Relaxed structures from a DFT study of these cases:
- a 2-atom Fe cluster on α-cristobalite SiO2(101) with 4.9 single silanols per nm²
- a single Fe adatom on α-cristobalite SiO2(101) with 4.9 single silanols per nm²
- a 3-atom Fe cluster on α-cristobalite SiO2(101) with 4.9 single silanols per nm²
- a 4-atom Fe cluster on α-cristobalite SiO2(101) with 4.9 single silanols per nm²
- a 5-atom Fe cluster on α-cristobalite SiO2(101) with 4.9 single silanols per nm²
- a 6-atom Fe cluster on α-cristobalite SiO2(101) with 4.9 single silanols per nm²

They can include metastable forms and reference structures, such as a clean host or a free molecule. Learned potentials proposed many of the starting structures, and made any amorphous part.

A slab (Fe3H16O64Si32, net moment 10 μB), relaxed in r2SCAN+rVV10 with the first 40 atoms held:
115
Lattice="12.8567 0 0 -2.0524 12.6918 0 0 0 26.8" pbc="T T F"
H 7.08 2.814 2
H 3.353 5.987 2
H -0.375 9.16 2
H 8.755 12.333 2
H 1.73 0.184 2.474
H 10.859 3.357 2.474
H 7.132 6.53 2.474
H 3.405 9.703 2.474
O 5.86 1.102 3.332
O 2.133 4.275 3.332
O 11.262 7.448 3.332
O 7.535 10.621 3.332
Si 6.589 2.542 3.355
Si 2.862 5.715 3.355
Si -0.866 8.888 3.355
Si 8.264 12.061 3.355
Si 2.254 0.294 3.843
O 9.267 0.518 3.774
Si 11.383 3.467 3.843
O 5.539 3.691 3.774
Si 7.656 6.64 3.843
O 1.812 6.864 3.774
Si 3.929 9.813 3.843
O 10.941 10.037 3.774
O 0 2.816 3.898
O 9.129 5.989 3.898
O 5.402 9.162 3.898
O 1.675 12.335 3.898
Si 5.232 0.017 4.345
O 2.383 1.84 4.29
Si 1.505 3.19 4.345
O 11.512 5.013 4.29
Si 10.634 6.363 4.345
O 7.785 8.186 4.29
Si 6.907 9.536 4.345
O 4.058 11.359 4.29
O 7.806 2.578 4.414
O 4.078 5.75 4.414
O 0.351 8.923 4.414
O 9.48 12.096 4.414
Si 9.105 1.716 4.847
Si 10.779 11.24 4.846
O 10.405 2.676 4.865
Si 5.382 4.893 4.85
O 6.679 5.854 4.864
Si 1.643 8.066 4.854
O 2.955 9.011 4.866
O -0.773 12.192 4.863
O 5.249 0.633 5.84
O 1.55 3.824 5.828
O 10.63 7.011 5.823
O 6.964 10.151 5.835
O 8.915 1.109 6.331
O 5.238 4.305 6.348
O 10.56 10.672 6.335
O 1.385 7.518 6.353
O 0.1 2.14 7.214
Si 4.635 0.381 7.31
Si 0.893 3.549 7.272
O 9.235 5.375 7.316
Si 10.011 6.801 7.294
O 5.438 8.577 7.279
Si 6.32 9.94 7.292
O 1.815 11.648 7.318
O -0.129 4.749 7.618
O 5.329 11.178 7.593
O 3.6 1.57 7.673
O 9.003 7.992 7.674
Si 9.446 1.326 7.843
Si -1.755 10.859 7.847
Si 5.707 4.546 7.88
Si 1.91 7.665 7.876
O 3.387 7.019 7.957
O -0.295 10.191 7.981
O 10.911 0.689 8.052
O 9.583 2.904 8.158
O 7.181 3.941 8.159
O 5.79 6.129 8.202
O -1.579 12.425 8.236
Si 12.449 1.082 8.336
Si 4.893 7.455 8.296
O 2.055 9.206 8.344
O 5.818 0.418 8.415
O 2.043 3.528 8.409
Si 8.741 4.255 8.362
O 11.215 6.794 8.367
O 7.443 9.898 8.444
Si 1.216 10.59 8.398
Si -0.371 5.883 8.749
O 8.402 0.609 8.846
Si 3.406 2.733 8.784
O 4.644 3.769 8.807
O 10.051 10.15 8.83
Si 5.105 12.27 8.759
O 0.929 6.836 8.859
Si 8.811 9.11 8.85
O -0.253 1.766 9.809
O 5.001 8.048 9.841
O 9.047 4.774 9.908
O 1.348 11.181 9.898
H 4.894 9.003 9.982
H 9.988 4.932 10.12
O -0.813 5.164 10.148
O 4.943 11.398 10.123
H 1.182 12.115 10.062
O 3.233 2.019 10.236
H 0.578 1.615 10.271
O 8.771 8.508 10.331
H -0.382 4.333 10.377
H 8.112 7.833 10.631
H 4.717 11.838 10.944
H 3.699 2.466 10.971
Fe 7.615 5.446 11.275
Fe 5.918 6.824 11.312
Fe 5.535 4.608 11.715

A slab (Fe3H16O64Si32, net moment 10 μB), relaxed in r2SCAN+rVV10 with the first 40 atoms held:
115
Lattice="12.8567 0 0 -2.0524 12.6918 0 0 0 26.8" pbc="T T F"
H 7.08 2.814 2
H 3.353 5.987 2
H -0.375 9.16 2
H 8.755 12.333 2
H 1.73 0.184 2.474
H 10.859 3.357 2.474
H 7.132 6.53 2.474
H 3.405 9.703 2.474
O 5.86 1.102 3.332
O 2.133 4.275 3.332
O 11.262 7.448 3.332
O 7.535 10.621 3.332
Si 6.589 2.542 3.355
Si 2.862 5.715 3.355
Si -0.866 8.888 3.355
Si 8.264 12.061 3.355
Si 2.254 0.294 3.843
O 9.267 0.518 3.774
Si 11.383 3.467 3.843
O 5.539 3.691 3.774
Si 7.656 6.64 3.843
O 1.812 6.864 3.774
Si 3.929 9.813 3.843
O 10.941 10.037 3.774
O 0 2.816 3.898
O 9.129 5.989 3.898
O 5.402 9.162 3.898
O 1.675 12.335 3.898
Si 5.232 0.017 4.345
O 2.383 1.84 4.29
Si 1.505 3.19 4.345
O 11.512 5.013 4.29
Si 10.634 6.363 4.345
O 7.785 8.186 4.29
Si 6.907 9.536 4.345
O 4.058 11.359 4.29
O 7.806 2.578 4.414
O 4.078 5.75 4.414
O 0.351 8.923 4.414
O 9.48 12.096 4.414
Si 5.38 4.893 4.849
Si 9.102 1.718 4.852
O 10.406 2.672 4.864
O 6.679 5.85 4.864
Si 1.651 8.065 4.856
O 2.952 9.022 4.864
Si 10.779 11.239 4.855
O -0.772 12.192 4.864
O 5.244 0.664 5.822
O 1.542 3.819 5.829
O 10.651 7.001 5.828
O 6.925 10.18 5.823
O 8.876 1.136 6.34
O 5.201 4.31 6.345
O 1.466 7.504 6.362
O 10.59 10.674 6.357
O 0.038 2.186 7.234
O 5.453 8.534 7.241
Si 4.586 0.42 7.266
Si 0.857 3.578 7.267
O 9.216 5.341 7.264
Si 9.996 6.761 7.28
Si 6.25 9.944 7.263
O 1.752 11.69 7.251
O 3.551 1.615 7.607
O -0.133 4.81 7.585
O 8.983 7.972 7.624
O 5.238 11.156 7.598
Si 9.39 1.331 7.864
Si 5.694 4.545 7.869
Si 1.938 7.696 7.902
Si 11.051 10.899 7.895
O 10.854 0.69 8.042
O 7.152 3.919 8.133
O 3.413 7.096 8.147
O -0.332 10.279 8.137
O 9.527 2.897 8.236
O 5.805 6.112 8.226
O 2.045 9.267 8.29
O -1.668 12.464 8.264
O 5.748 0.453 8.384
Si 12.375 1.139 8.369
O 2.02 3.578 8.401
Si 8.705 4.277 8.384
O 11.163 6.779 8.402
Si 4.961 7.479 8.376
O 7.408 9.953 8.392
Si 1.213 10.639 8.359
Si 3.375 2.768 8.723
Si 5.011 12.278 8.748
O 8.345 0.565 8.838
O 4.624 3.781 8.82
Si -0.376 5.905 8.754
O 0.89 6.911 8.85
Si 8.738 9.108 8.755
O 10.003 10.109 8.837
O -0.289 1.875 9.796
O 5.195 8.132 9.846
O 1.439 11.344 9.838
O 8.925 4.92 9.861
O 3.231 1.972 10.156
H 9.824 4.872 10.211
O -0.713 5.149 10.152
H 6.101 8.096 10.184
O 8.372 8.419 10.184
H 2.339 11.302 10.204
O 4.619 11.569 10.159
H -0.377 4.25 10.27
H 5.1 10.784 10.434
H 0.15 1.323 10.516
H 8.879 7.654 10.469
Fe 2.422 0.128 10.966
H 3.528 2.379 10.979
Fe -1.432 12.441 12.234
Fe 2.672 0.079 13.185

A slab (Fe3H16O64Si32, net moment 10 μB), relaxed in r2SCAN+rVV10 with the first 40 atoms held:
115
Lattice="12.8567 0 0 -2.0524 12.6918 0 0 0 26.8" pbc="T T F"
H 7.08 2.814 2
H 3.353 5.987 2
H -0.375 9.16 2
H 8.755 12.333 2
H 1.73 0.184 2.474
H 10.859 3.357 2.474
H 7.132 6.53 2.474
H 3.405 9.703 2.474
O 5.86 1.102 3.332
O 2.133 4.275 3.332
O 11.262 7.448 3.332
O 7.535 10.621 3.332
Si 6.589 2.542 3.355
Si 2.862 5.715 3.355
Si -0.866 8.888 3.355
Si 8.264 12.061 3.355
Si 2.254 0.294 3.843
O 9.267 0.518 3.774
Si 11.383 3.467 3.843
O 5.539 3.691 3.774
Si 7.656 6.64 3.843
O 1.812 6.864 3.774
Si 3.929 9.813 3.843
O 10.941 10.037 3.774
O 0 2.816 3.898
O 9.129 5.989 3.898
O 5.402 9.162 3.898
O 1.675 12.335 3.898
Si 5.232 0.017 4.345
O 2.383 1.84 4.29
Si 1.505 3.19 4.345
O 11.512 5.013 4.29
Si 10.634 6.363 4.345
O 7.785 8.186 4.29
Si 6.907 9.536 4.345
O 4.058 11.359 4.29
O 7.806 2.578 4.414
O 4.078 5.75 4.414
O 0.351 8.923 4.414
O 9.48 12.096 4.414
Si 1.648 8.064 4.849
Si 9.105 1.719 4.858
O 10.407 2.675 4.862
Si 5.378 4.891 4.852
O 6.678 5.851 4.864
O 2.955 9.015 4.866
Si 10.783 11.24 4.853
O -0.774 12.197 4.863
O 5.247 0.674 5.814
O 1.529 3.837 5.821
O 10.661 7.007 5.823
O 6.903 10.163 5.835
O 5.19 4.317 6.35
O 1.426 7.477 6.336
O 8.921 1.153 6.36
O 10.62 10.665 6.356
O 0.072 2.175 7.232
O 9.193 5.351 7.231
Si 4.597 0.429 7.265
Si 0.857 3.59 7.262
Si 9.993 6.755 7.263
O 5.467 8.555 7.334
Si 6.256 9.973 7.298
O 1.797 11.683 7.253
O 3.554 1.619 7.597
O -0.161 4.798 7.595
O 8.982 7.972 7.599
O 5.267 11.189 7.648
Si 9.401 1.367 7.897
Si 5.663 4.517 7.885
Si 1.918 7.678 7.863
Si -1.74 10.889 7.885
O 10.874 0.754 8.13
O 7.14 3.924 8.128
O 3.385 7.023 8.058
O -0.271 10.287 8.146
O 2.082 9.237 8.232
O 9.526 2.939 8.258
O 5.767 6.088 8.266
O -1.652 12.454 8.256
O 5.768 0.497 8.369
Si 12.418 1.136 8.375
O 2.016 3.611 8.39
Si 8.684 4.308 8.374
O 11.146 6.777 8.395
Si 4.907 7.444 8.36
O 7.456 9.976 8.392
Si 1.286 10.636 8.39
Si 3.334 2.742 8.746
Si 8.787 9.123 8.712
O 4.612 3.733 8.829
Si -0.391 5.909 8.752
O 0.879 6.91 8.835
O 10.064 10.09 8.827
Si 5.014 12.318 8.802
O 8.356 0.604 8.862
O -0.211 1.822 9.834
O 8.899 5.009 9.829
O 5.093 8.126 9.844
O 1.542 11.279 9.856
H 0.682 1.747 10.196
O 2.976 2.046 10.171
H 9.782 4.92 10.214
O -0.737 5.189 10.168
O 8.435 8.413 10.158
H 2.46 11.274 10.172
O 4.583 11.655 10.206
H -0.343 4.33 10.348
H 3.466 1.262 10.436
H 8.759 7.525 10.354
H 4.774 7.675 10.645
H 5.231 11.114 10.757
Fe 6.644 9.014 11.128
Fe 6.498 10.605 12.683
Fe 6.173 8.404 13.226

A slab (Fe3H16O64Si32, net moment 8 μB), relaxed in r2SCAN+rVV10 with the first 40 atoms held:
115
Lattice="12.8567 0 0 -2.0524 12.6918 0 0 0 26.8" pbc="T T F"
H 7.08 2.814 2
H 3.353 5.987 2
H -0.375 9.16 2
H 8.755 12.333 2
H 1.73 0.184 2.474
H 10.859 3.357 2.474
H 7.132 6.53 2.474
H 3.405 9.703 2.474
O 5.86 1.102 3.332
O 2.133 4.275 3.332
O 11.262 7.448 3.332
O 7.535 10.621 3.332
Si 6.589 2.542 3.355
Si 2.862 5.715 3.355
Si -0.866 8.888 3.355
Si 8.264 12.061 3.355
Si 2.254 0.294 3.843
O 9.267 0.518 3.774
Si 11.383 3.467 3.843
O 5.539 3.691 3.774
Si 7.656 6.64 3.843
O 1.812 6.864 3.774
Si 3.929 9.813 3.843
O 10.941 10.037 3.774
O 0 2.816 3.898
O 9.129 5.989 3.898
O 5.402 9.162 3.898
O 1.675 12.335 3.898
Si 5.232 0.017 4.345
O 2.383 1.84 4.29
Si 1.505 3.19 4.345
O 11.512 5.013 4.29
Si 10.634 6.363 4.345
O 7.785 8.186 4.29
Si 6.907 9.536 4.345
O 4.058 11.359 4.29
O 7.806 2.578 4.414
O 4.078 5.75 4.414
O 0.351 8.923 4.414
O 9.48 12.096 4.414
Si 5.374 4.896 4.844
Si 9.107 1.721 4.859
O 10.408 2.678 4.867
O 6.685 5.839 4.869
Si 1.654 8.064 4.856
O 2.952 9.026 4.862
Si 10.776 11.232 4.869
O -0.776 12.19 4.865
O 5.276 0.649 5.826
O 1.462 3.854 5.822
O 10.627 6.995 5.804
O 6.961 10.244 5.786
O 5.134 4.329 6.337
O 8.932 1.2 6.386
O 1.511 7.489 6.359
O 10.601 10.672 6.389
O 5.737 8.469 7.226
O 1.773 11.66 7.232
Si 4.619 0.38 7.269
O 0.142 2.147 7.287
Si 0.87 3.607 7.305
Si 10.14 6.843 7.32
Si 6.389 9.95 7.255
O 9.435 5.392 7.543
O 3.609 1.586 7.615
O 9.066 8.014 7.579
O 5.283 11.073 7.621
Si 5.702 4.504 7.837
O -0.168 4.753 7.783
Si 9.402 1.35 7.93
O 7.201 3.889 7.901
Si 2.073 7.681 7.869
Si 11.086 10.828 7.932
O 3.591 7.17 8.03
O 11.543 7.021 8.143
O 10.89 0.778 8.159
O -0.281 10.243 8.163
O 2.118 3.625 8.34
O 5.881 6.041 8.283
O 2.107 9.249 8.271
O 7.596 10.079 8.315
O -1.694 12.39 8.345
O 5.784 0.377 8.393
Si 12.444 1.117 8.409
O 9.488 2.896 8.43
Si 8.675 4.282 8.41
Si 5.132 7.474 8.361
Si 1.275 10.62 8.377
Si 3.399 2.737 8.736
O 4.719 3.681 8.829
Si 8.753 9.046 8.814
Si 5.047 12.2 8.758
O 8.364 0.518 8.85
O 1.167 6.807 8.865
O 10.145 9.944 8.941
Si -0.206 5.925 8.964
O 5.37 8.166 9.813
O 1.494 11.312 9.838
O -0.17 1.817 9.872
O 8.583 4.915 9.953
Fe 11.297 7.802 9.99
H 6.313 8.188 10.085
O 8.23 8.3 10.119
H 0.726 1.717 10.223
O 3.03 2.035 10.161
H -0.029 3.9 10.17
H 2.395 11.26 10.187
O 4.699 11.484 10.178
H 3.402 1.161 10.323
O 0.162 4.84 10.341
H 5.054 10.598 10.322
H 8.309 4.298 10.64
Fe 9.334 6.809 10.647
Fe 11.621 5.95 11.081
H 10.758 7.329 11.621

A slab (Fe3H16O64Si32, net moment 10 μB), relaxed in PBEsol with the first 40 atoms held:
115
Lattice="12.8567 0 0 -2.0524 12.6918 0 0 0 26.8" pbc="T T F"
H 7.08 2.814 2
H 3.353 5.987 2
H -0.375 9.16 2
H 8.755 12.333 2
H 1.73 0.184 2.474
H 10.859 3.357 2.474
H 7.132 6.53 2.474
H 3.405 9.703 2.474
O 5.86 1.102 3.332
O 2.133 4.275 3.332
O 11.262 7.448 3.332
O 7.535 10.621 3.332
Si 6.589 2.542 3.355
Si 2.862 5.715 3.355
Si -0.866 8.888 3.355
Si 8.264 12.061 3.355
Si 2.254 0.294 3.843
O 9.267 0.518 3.774
Si 11.383 3.467 3.843
O 5.539 3.691 3.774
Si 7.656 6.64 3.843
O 1.812 6.864 3.774
Si 3.929 9.813 3.843
O 10.941 10.037 3.774
O 0 2.816 3.898
O 9.129 5.989 3.898
O 5.402 9.162 3.898
O 1.675 12.335 3.898
Si 5.232 0.017 4.345
O 2.383 1.84 4.29
Si 1.505 3.19 4.345
O 11.512 5.013 4.29
Si 10.634 6.363 4.345
O 7.785 8.186 4.29
Si 6.907 9.536 4.345
O 4.058 11.359 4.29
O 7.806 2.578 4.414
O 4.078 5.75 4.414
O 0.351 8.923 4.414
O 9.48 12.096 4.414
Si 9.108 1.716 4.861
O 10.411 2.678 4.882
Si 5.385 4.893 4.862
O 6.686 5.856 4.881
Si 1.645 8.063 4.871
O 2.961 9.012 4.882
Si 10.781 11.24 4.86
O -0.766 12.193 4.879
O 1.56 3.822 5.837
O 10.622 7.011 5.831
O 6.977 10.136 5.847
O 5.241 0.618 5.859
O 8.914 1.119 6.358
O 5.239 4.32 6.373
O 1.392 7.524 6.385
O 10.557 10.696 6.366
O 0.089 2.127 7.218
Si 4.628 0.366 7.339
Si 0.89 3.54 7.28
O 9.225 5.376 7.346
Si 10.001 6.808 7.311
O 5.401 8.583 7.301
Si 6.314 9.933 7.304
O 1.797 11.633 7.357
O -0.145 4.742 7.611
O 5.334 11.196 7.569
O 3.6 1.568 7.71
O 8.99 8.004 7.69
Si 9.431 1.334 7.885
Si 5.703 4.568 7.914
Si 1.89 7.659 7.93
Si 11.079 10.879 7.895
O 3.373 7.013 8.04
O -0.321 10.192 8.046
O 10.9 0.694 8.113
O 9.574 2.912 8.22
O 7.172 3.946 8.214
O 5.796 6.151 8.257
O -1.583 12.444 8.315
Si 12.44 1.106 8.384
O 2.027 3.525 8.439
Si 8.735 4.274 8.425
O 11.215 6.818 8.383
Si 4.882 7.477 8.36
O 2.025 9.198 8.424
O 5.807 0.403 8.461
O 7.413 9.891 8.486
Si 1.194 10.594 8.465
Si 3.401 2.74 8.822
O 4.632 3.796 8.847
Si -0.398 5.861 8.762
Si 5.102 12.247 8.776
O 8.39 0.604 8.891
O 0.913 6.804 8.911
Si 8.793 9.105 8.893
O 10.017 10.173 8.875
O -0.257 1.848 9.841
O 5.015 8.092 9.902
O 9.068 4.803 9.966
H 5.004 9.07 10.014
O 1.342 11.2 9.967
H 10.036 4.966 10.143
O 11.959 5.093 10.133
O 4.949 11.321 10.119
H 1.169 12.147 10.111
H 0.608 1.737 10.278
O 3.23 2.051 10.295
H -0.557 4.184 10.259
O 8.758 8.499 10.378
H 8.094 7.792 10.669
H 4.594 11.719 10.929
H 3.731 2.526 11.007
Fe 7.67 5.517 11.311
Fe 5.99 6.887 11.316
Fe 5.604 4.697 11.644

A slab (Fe3H16O64Si32, net moment 10 μB), relaxed in rev-vdW-DF2 with the first 40 atoms held:
115
Lattice="12.8567 0 0 -2.0524 12.6918 0 0 0 26.8" pbc="T T F"
H 7.08 2.814 2
H 3.353 5.987 2
H -0.375 9.16 2
H 8.755 12.333 2
H 1.73 0.184 2.474
H 10.859 3.357 2.474
H 7.132 6.53 2.474
H 3.405 9.703 2.474
O 5.86 1.102 3.332
O 2.133 4.275 3.332
O 11.262 7.448 3.332
O 7.535 10.621 3.332
Si 6.589 2.542 3.355
Si 2.862 5.715 3.355
Si -0.866 8.888 3.355
Si 8.264 12.061 3.355
Si 2.254 0.294 3.843
O 9.267 0.518 3.774
Si 11.383 3.467 3.843
O 5.539 3.691 3.774
Si 7.656 6.64 3.843
O 1.812 6.864 3.774
Si 3.929 9.813 3.843
O 10.941 10.037 3.774
O 0 2.816 3.898
O 9.129 5.989 3.898
O 5.402 9.162 3.898
O 1.675 12.335 3.898
Si 5.232 0.017 4.345
O 2.383 1.84 4.29
Si 1.505 3.19 4.345
O 11.512 5.013 4.29
Si 10.634 6.363 4.345
O 7.785 8.186 4.29
Si 6.907 9.536 4.345
O 4.058 11.359 4.29
O 7.806 2.578 4.414
O 4.078 5.75 4.414
O 0.351 8.923 4.414
O 9.48 12.096 4.414
Si 9.106 1.713 4.867
O 10.413 2.677 4.891
Si 5.383 4.89 4.868
O 6.687 5.854 4.891
Si 1.644 8.061 4.875
O 2.963 9.012 4.893
Si 10.78 11.236 4.865
O -0.765 12.193 4.89
O 1.553 3.831 5.838
O 10.627 7.017 5.834
O 6.968 10.154 5.847
O 5.251 0.638 5.852
O 8.904 1.101 6.359
O 5.224 4.294 6.373
O 1.38 7.503 6.381
O 10.549 10.662 6.362
O 0.106 2.119 7.232
Si 4.633 0.374 7.33
Si 0.889 3.546 7.288
O 9.241 5.354 7.339
Si 10.004 6.798 7.314
O 5.448 8.551 7.305
Si 6.319 9.934 7.312
O 1.826 11.624 7.34
O -0.159 4.739 7.632
O 5.305 11.168 7.608
O 3.575 1.559 7.693
O 8.973 7.981 7.7
Si 9.455 1.304 7.88
Si 5.715 4.522 7.913
Si 1.921 7.636 7.913
Si -1.745 10.838 7.881
O 3.401 6.968 7.987
O -0.284 10.144 8.001
O 10.922 0.642 8.076
O 9.619 2.885 8.216
O 7.189 3.887 8.183
O 5.829 6.106 8.269
Si 4.907 7.433 8.345
O -1.542 12.408 8.286
Si 12.461 1.062 8.373
O 2.036 3.546 8.443
Si 8.75 4.236 8.407
O 11.214 6.818 8.397
O 2.086 9.181 8.398
Si 1.227 10.566 8.437
O 5.813 0.433 8.454
O 7.437 9.917 8.483
Si 3.393 2.723 8.822
Si -0.387 5.872 8.782
Si 5.095 12.255 8.796
O 8.411 0.586 8.899
O 4.651 3.751 8.862
O 0.937 6.806 8.913
Si 8.802 9.103 8.894
O 10.061 10.134 8.882
O -0.256 1.766 9.853
O 5.003 8.03 9.899
O 1.344 11.166 9.948
O 9.03 4.775 9.96
H 4.906 8.997 10.039
H 1.159 12.108 10.105
H 9.982 4.94 10.176
O 11.997 5.137 10.18
O 4.918 11.361 10.16
H 0.583 1.613 10.323
O 3.202 1.997 10.28
H -0.459 4.272 10.383
O 8.754 8.497 10.385
H 8.084 7.813 10.68
H 3.673 2.446 11.025
H 4.655 11.797 10.985
Fe 7.614 5.448 11.38
Fe 5.921 6.831 11.422
Fe 5.531 4.613 11.756

A slab (Fe3H16O64Si32, net moment 10 μB), relaxed in PBEsol with the first 40 atoms held:
115
Lattice="12.8567 0 0 -2.0524 12.6918 0 0 0 26.8" pbc="T T F"
H 7.08 2.814 2
H 3.353 5.987 2
H -0.375 9.16 2
H 8.755 12.333 2
H 1.73 0.184 2.474
H 10.859 3.357 2.474
H 7.132 6.53 2.474
H 3.405 9.703 2.474
O 5.86 1.102 3.332
O 2.133 4.275 3.332
O 11.262 7.448 3.332
O 7.535 10.621 3.332
Si 6.589 2.542 3.355
Si 2.862 5.715 3.355
Si -0.866 8.888 3.355
Si 8.264 12.061 3.355
Si 2.254 0.294 3.843
O 9.267 0.518 3.774
Si 11.383 3.467 3.843
O 5.539 3.691 3.774
Si 7.656 6.64 3.843
O 1.812 6.864 3.774
Si 3.929 9.813 3.843
O 10.941 10.037 3.774
O 0 2.816 3.898
O 9.129 5.989 3.898
O 5.402 9.162 3.898
O 1.675 12.335 3.898
Si 5.232 0.017 4.345
O 2.383 1.84 4.29
Si 1.505 3.19 4.345
O 11.512 5.013 4.29
Si 10.634 6.363 4.345
O 7.785 8.186 4.29
Si 6.907 9.536 4.345
O 4.058 11.359 4.29
O 7.806 2.578 4.414
O 4.078 5.75 4.414
O 0.351 8.923 4.414
O 9.48 12.096 4.414
Si 9.104 1.716 4.868
O 10.413 2.672 4.881
Si 5.384 4.894 4.863
O 6.686 5.853 4.88
Si 1.653 8.063 4.871
O 2.958 9.024 4.88
Si 10.781 11.237 4.872
O -0.766 12.192 4.88
O 5.229 0.656 5.835
O 1.545 3.809 5.841
O 10.655 7.002 5.834
O 6.931 10.188 5.826
O 8.868 1.157 6.374
O 5.216 4.334 6.378
O 1.472 7.511 6.391
O 10.597 10.682 6.389
O 5.416 8.552 7.233
Si 4.567 0.438 7.29
O 0.014 2.188 7.266
Si 0.846 3.58 7.282
O 9.207 5.333 7.27
Si 9.988 6.76 7.287
Si 6.233 9.956 7.262
O 1.714 11.712 7.308
O 3.545 1.657 7.619
O -0.149 4.827 7.567
O 8.96 7.972 7.612
O 5.217 11.178 7.576
Si 9.359 1.344 7.918
Si 5.683 4.591 7.917
Si 1.916 7.71 7.948
Si 11.022 10.91 7.949
O 10.828 0.705 8.112
O 7.138 3.964 8.235
O 3.398 7.124 8.236
O -0.359 10.296 8.243
O 9.495 2.908 8.319
O 5.8 6.161 8.283
O 2.017 9.283 8.345
O -1.702 12.476 8.331
O 5.736 0.486 8.41
Si 12.352 1.165 8.436
O 1.998 3.606 8.435
Si 8.704 4.315 8.447
O 11.15 6.798 8.422
Si 4.951 7.534 8.423
O 7.386 9.97 8.404
Si 1.192 10.666 8.44
Si 3.362 2.798 8.757
Si -0.4 5.893 8.769
Si 8.702 9.09 8.767
Si 4.979 12.266 8.763
O 8.317 0.555 8.893
O 4.6 3.833 8.865
O 0.871 6.902 8.896
O 9.968 10.099 8.883
O -0.298 1.923 9.859
O 8.986 5.01 9.901
O 5.234 8.243 9.871
O 1.478 11.357 9.927
O -0.775 5.092 10.145
O 4.541 11.493 10.141
O 3.231 1.991 10.19
H -0.474 4.16 10.213
H 9.926 4.976 10.188
H 6.177 8.22 10.153
O 8.296 8.353 10.174
H 2.43 11.369 10.198
H 8.677 7.47 10.338
H 4.91 10.601 10.289
H 0.2 1.363 10.569
Fe 2.479 0.16 10.991
H 3.476 2.408 11.038
Fe -1.383 12.57 12.212
Fe 2.677 0.253 13.179

A slab (Fe3H16O64Si32, net moment 10 μB), relaxed in rev-vdW-DF2 with the first 40 atoms held:
115
Lattice="12.8567 0 0 -2.0524 12.6918 0 0 0 26.8" pbc="T T F"
H 7.08 2.814 2
H 3.353 5.987 2
H -0.375 9.16 2
H 8.755 12.333 2
H 1.73 0.184 2.474
H 10.859 3.357 2.474
H 7.132 6.53 2.474
H 3.405 9.703 2.474
O 5.86 1.102 3.332
O 2.133 4.275 3.332
O 11.262 7.448 3.332
O 7.535 10.621 3.332
Si 6.589 2.542 3.355
Si 2.862 5.715 3.355
Si -0.866 8.888 3.355
Si 8.264 12.061 3.355
Si 2.254 0.294 3.843
O 9.267 0.518 3.774
Si 11.383 3.467 3.843
O 5.539 3.691 3.774
Si 7.656 6.64 3.843
O 1.812 6.864 3.774
Si 3.929 9.813 3.843
O 10.941 10.037 3.774
O 0 2.816 3.898
O 9.129 5.989 3.898
O 5.402 9.162 3.898
O 1.675 12.335 3.898
Si 5.232 0.017 4.345
O 2.383 1.84 4.29
Si 1.505 3.19 4.345
O 11.512 5.013 4.29
Si 10.634 6.363 4.345
O 7.785 8.186 4.29
Si 6.907 9.536 4.345
O 4.058 11.359 4.29
O 7.806 2.578 4.414
O 4.078 5.75 4.414
O 0.351 8.923 4.414
O 9.48 12.096 4.414
Si 9.103 1.714 4.871
O 10.415 2.672 4.891
Si 5.381 4.89 4.867
O 6.688 5.851 4.891
Si 1.652 8.061 4.875
O 2.959 9.023 4.891
Si 10.78 11.235 4.875
O -0.764 12.193 4.891
O 5.236 0.669 5.834
O 1.548 3.824 5.84
O 10.655 7.008 5.838
O 6.928 10.189 5.832
O 8.859 1.128 6.367
O 5.194 4.302 6.372
O 1.457 7.486 6.387
O 10.586 10.658 6.385
Si 4.58 0.425 7.292
O 0.043 2.169 7.252
Si 0.854 3.577 7.284
O 9.227 5.321 7.282
Si 9.995 6.759 7.298
O 5.456 8.521 7.254
Si 6.246 9.945 7.279
O 1.756 11.678 7.288
O 3.529 1.619 7.64
O -0.158 4.808 7.593
O 8.957 7.964 7.637
O 5.212 11.154 7.61
Si 9.396 1.308 7.899
Si 5.708 4.533 7.904
Si 1.948 7.669 7.934
Si 11.06 10.877 7.934
O 10.864 0.641 8.051
O 7.166 3.876 8.16
O 3.427 7.046 8.169
O -0.32 10.233 8.177
O 9.563 2.878 8.286
O 5.853 6.106 8.27
O 2.083 9.246 8.327
O -1.638 12.448 8.311
O 5.751 0.483 8.416
Si 12.382 1.121 8.402
O 2.011 3.601 8.439
Si 8.722 4.261 8.424
O 11.162 6.8 8.435
Si 4.976 7.467 8.41
O 7.404 9.975 8.421
Si 1.228 10.617 8.409
Si 3.366 2.774 8.773
Si -0.388 5.893 8.79
Si 8.723 9.096 8.791
Si 4.998 12.268 8.784
O 8.354 0.542 8.894
O 4.63 3.784 8.873
O 0.899 6.888 8.903
O 10.008 10.087 8.891
O 12.547 1.877 9.837
O 8.933 4.922 9.907
O 5.195 8.14 9.888
O 1.461 11.309 9.906
O 3.215 1.981 10.22
O -0.747 5.115 10.187
H 6.113 8.107 10.227
O 8.33 8.39 10.22
H 2.389 11.296 10.236
O 4.574 11.541 10.193
H -0.425 4.197 10.283
H 9.846 4.876 10.256
H 5.022 10.712 10.436
H 8.799 7.577 10.472
H 0.111 1.319 10.576
Fe 2.437 0.105 11.037
H 3.523 2.398 11.045
Fe -1.437 12.437 12.26
Fe 2.65 0.107 13.247
